[HISS+SOC] Zn5S2SeTe2 in R3m, (11-20) surface, 8.1 Å film (remark: doubtful: it includes the strain energy of another functional's geometry): surface formation energy = 0.26 J/m2
[HISS] Ca2CdSbBi in Cmc21, (100) surface, 4.7 Å film: electron affinity (EA) = 3.54 eV
[DFT (LDA)] CoPSe in Pca21: theoretical bandgap energy = 0.78 eV
[hybrid DFT (HSE06)] MoZrTi₂Se₆S₂ in C2: density of states N(E) averaged over approximately E_F ± 0.4 eV = 0.186 states/eV per atom, spin polarization near the Fermi level = 72.00 %, maximum local spin moment = 1.645 μB
[MACE-MPA-0 (machine-learned potential)] W₃NbS₆Te₂ in Cm, neutral S monovacancy (V_S) (site 2 of 6), 24-atom simulation cell, with respect to the elemental phases (remark: doubtful: it includes the strain energy of another functional's geometry): ΔE_f = 2.31 eV
[hybrid DFT (HSE06)] SnGaMgN₃ in Cc, neutral Ga-on-Mg antisite (Ga_Mg), 36-atom simulation cell, with respect to the elemental phases (remark: doubtful: it includes the strain energy of another functional's geometry): ΔE_f = 2.06 eV
[DFT (r2SCAN)] Zr6InAl in P4/mmm, Pb substituting for In, 1 in 4: density of states N(E) averaged over approximately E_F ± 0.4 eV = 0.896 states/eV per atom
[PBE0] Bi₅SbS₉ in Cm: theoretical bandgap energy = 1.77 eV
[MS-PBEl] B20 cobalt monosilicide in P2₁3: theoretical gap between the highest occupied and lowest unoccupied levels = 0.000 eV
[SCAN+rVV10] CrIr2 in Cmcm, (001) surface, 10.6 Å film (remark: doubtful: it includes the strain energy of another functional's geometry): surface formation energy = 3.24 J/m2
[DFT (r2SCAN)] CuPt₃Pd₃Co₄Fe in Pm: magnetic moment = 1.14 μB per atom
[DFT (PBEsol)] Al₇La₆ in R3̄m, Gd incorporated on the La sublattice (Gd_La) (16-fold site), 1 of 12 replaced: substitutional energy = 0.04 eV
[MS2] Pd₂SeS₃ in P2₁: theoretical widest band gap in the vicinity of the Fermi level = 0.559 eV, theoretical gap between the highest occupied and lowest unoccupied levels = 0.559 eV
[PET-OMat-S (machine-learned potential)] Ga₂LaGe₂ in P3̄m1: heat of formation = -0.46 eV/atom
[MACE-MPA-0 (machine-learned potential)] Ni₅Pd₄CoFe in Cm: heat of formation = 0.00 eV/atom
[hybrid DFT (HSE06)] Zn₃Be₂SSe₄ in I4̄m2, (100) facet, 3.8 Å thick: theoretical smallest valence-to-conduction band gap at the same k-point = 3.554 eV
[DFT (PBEsol)] CdMgTe₂ in Pmn2₁, neutral Mg monovacancy (V_Mg), 32-atom simulation cell, with respect to the elemental phases (remark: doubtful): ΔE_f = 3.77 eV
[DFT (r2SCAN)] In₂Cu₂Sb in C2/m, Ni incorporated on the Cu sublattice (Ni_Cu), 1 of 12 replaced: substitutional energy = -0.23 eV
[DFT (r2SCAN)] La2Pd4InAl3 in C222, Fe substituting for Al (5-fold site), 1 in 9: unit-cell edge length a = 6.315 Å, unit-cell parameter b = 6.332 Å, lattice parameter c = 10.22 Å, average distance from the dopant site to its 5 nearest neighbors = 2.535 Å, volume change per atom = -0.292 %
[vdW-DF-C09] AuCaBa₂ in R3m, Rb incorporated on the Ba sublattice (Rb_Ba) (12-fold site), doped with 12.5% rubidium: density of states N(E) averaged over approximately E_F ± 0.4 eV = 0.843 states/eV per atom
[PBEsol+DMFT] Ni₆Ir₂Mn in P1̄, (100) facet, 8.6 Å thick (remark: not the ground state): highest long-lived on-site d-electron moment in the paramagnetic (PM) phase = 3.664 μB, largest instantaneous d-electron local moment = 3.811 μB
[MS0] Au₂Ti in I4/mmm, Rh incorporated on the Ti sublattice (Rh_Ti), 1 of 9 replaced (remark: doubtful): M_tot per cell = 4.251 μB
[PET-MAD-S 1.6 (machine-learned potential)] SnSi₃ in P3m1, Ge incorporated on the Si sublattice (Ge_Si) (site 3 of 9), 1 of 27 replaced: substitutional energy = -0.12 eV
[hybrid DFT (HSE06)] ZrPdSi in Pnma, Nb substituting for Zr, 1 in 8 (remark: doubtful: it includes the strain energy of another functional's geometry): substitutional energy = 1.10 eV
[SevenNet-l3i5 (machine-learned potential)] SnGe₃Si in Cm, In incorporated on the Ge sublattice (In_Ge) (site 1 of 6), 1 of 18 replaced: substitutional energy = 0.52 eV
[rev-vdW-DF2] Ru₆NbTa₂Ti₃ in P3̄m1, neutral Nb-on-Ru antisite (Nb_Ru) (next to 1 Nb, 3 Ta and 4 Ti), supercell size: 36 atoms: density of states N(E) averaged over approximately E_F ± 0.4 eV = 0.856 states/eV per atom
[optB88-vdW] Au₂Nb₃Zr₃ in R32 (remark: doubtful: it includes the strain energy of another functional's geometry): alloy formation enthalpy from the Pm3̄n parent compounds Nb₃Au and Zr₃Au = -27.75 meV/atom
[LAK] face-centered cubic gold, substitutional Ag (Ag_Au), doped with 12.5% silver: density of states N(E) averaged over approximately E_F ± 0.4 eV = 0.294 states/eV per atom
[DFT (PBEsol)] Al₆AuBa in P4/mmm: density of states N(E) averaged over approximately E_F ± 0.4 eV = 0.258 states/eV per atom
[DFT (PBEsol)] Sc₈C₂TeSeS₂ in C2/m: average volume per atom = 20.2 Å3/atom
[revM06] GeSb₄S₇ in P2₁/m: theoretical widest band gap in the vicinity of the Fermi level = 2.998 eV, theoretical gap between the highest occupied and lowest unoccupied levels = 2.998 eV
[PET-OMat-S (machine-learned potential)] SnCr₈ in I4/mmm: G_VRH = 95.07 GPa, modulus of elasticity (Hill average) = 229.9 GPa, c11 = 230.8 GPa, c12 = 95.87 GPa, c13 = 59.93 GPa, c33 = 292.4 GPa